{"formula": "In2Ge3Se2Cl2", "sg": "P-3m1", "case": "element: Ge", "xc": "DFT (r2SCAN)", "avg. screening shift (Ge 3d5/2) [eV]": 0.46}
{"formula": "Pt2NiGe", "sg": "Fmmm", "case": "element: Ge", "xc": "DFT (r2SCAN)", "avg. screening shift (Ge 3d5/2) [eV]": -0.27}